Computed values

compound  space group  system  functional  remark  calculated band gap [eV]  observed
La₂PtN₂ (001) surface  I4/mmm, tetragonal  12.6 Å slab  HSE12+SOC  -  0.2  -
Ni₃Cu₂Al  P3̄m1, trigonal  -  BEEF-vdW  -  0.0  -
barite-type TlO₄Cl (010) surface  -  8.6 Å slab  HSE06  -  5.9  -
RuFe₂Al₃ (110) surface  P4/mmm, tetragonal  8.2 Å slab  HISS  -  0.0  -
Fe₂Pt₄Pd₃  C2/m, monoclinic  -  PBEsol+DMFT  -  0.0  -
MoIr₂ (001) surface  I4₁/amd, tetragonal  17.3 Å slab  r2SCAN  -  0.0  -
MoCo₃Al₂ (101) surface  P4/mmm, tetragonal  7.9 Å slab  HSE06  -  0.0  -
TiNbFe₄ (101̄0) surface  P3̄m1, trigonal  8.1 Å slab  r2SCAN  doubtful  0.0  -
Sc4Au2AgGa  R-3m  (11-20) surface, 11.9 Å film  HSE06  -  0.0  -
ordered Mg₀.₅Hg₀.₅S (100) surface  Pna2₁, orthorhombic  10.6 Å slab  HSE06  -  2.6  -
rock-salt AgBr  Fm-3m  (110) surface, 14.0 Å film  r2SCAN  -  1.2  bulk AgBr (rock-salt, Fm-3m): band gap 2.7 eV
Y2ScAu  Imm2  (100) surface, 5.4 Å film  PBEsol  -  0.0  -
YScPd₂  Immm, orthorhombic  -  vdW-DF2  -  0.0  -
InGa4As4Sb  Imm2  (100) surface, 6.2 Å film  HSE06  -  0.6  -
Cs2PoCl2Br4  I4/mmm  (101) surface, 18.8 Å film  r2SCAN  -  3.1  -
AgZnGaTe₃ (010) surface  Cm, monoclinic  6.5 Å slab  HSE12  -  2.1  -
BaSr₂La₄O₉  R3, rhombohedral  -  PBEsol  -  3.0  -
Pd₂Au₂Cu (110) surface  C2/m, monoclinic  14.1 Å slab  HSE06  -  0.0  -
Ag₃ZnIn₈ (111) surface  Pm3̄m, cubic  7.5 Å slab  HSE06  -  0.0  -
Rb₂HOBr (010) surface  P2₁/m, monoclinic  8.8 Å slab  HISS  -  5.3  -
Y₅TeSe₅  C2/m, monoclinic  -  r2SCAN+SOC  -  0.0  -
pyrite-type SnO2  Pa-3  -  HSE06  -  2.5  SnO2 (phase not stated): band gap 3.5 eV (before swift heavy ion irradiation)
Ti₆C₂O (001) surface  P4₂/mnm, tetragonal  4.6 Å slab  rMS-RPBEl  -  0.0  -
ZrNb₃Al₂C₂  P3m1, trigonal  -  LDA  -  0.0  -
Sc2Te3  R-3  -  HSE06  -  1.0  -
Sc₂MnRh₃  P3̄m1, trigonal  -  PBEsol+DMFT  -  0.0  -
ZnGa₂Po₄  I4̄2m, tetragonal  -  SCAN0  -  0.7  -
Be₂Ru (101̄0) surface  P6₃/mmc, hexagonal  11.2 Å slab  r2SCAN  -  0.0  bulk Be2Ru (phase not stated): band gap 0 eV (a metal, no gap)
MgIn₂ (101̄0) surface  P6̄2m, hexagonal  19.4 Å slab  SG4  -  0.0  -
FeCo₆Ga₃ (010) surface  P2₁/m, monoclinic  8.0 Å slab  HSE06  -  0.0  -
lanthanum titanium trioxide (001) surface  C2/m, monoclinic  5.8 Å slab  PBEsol+DMFT  -  0.2  bulk LaTiO3 (phase not stated): band gap 0.2 eV (Mott insulating phase, approximate)
tysonite-type bismuth trifluoride (0001) surface  -  3.6 Å slab  LDA  -  3.4  -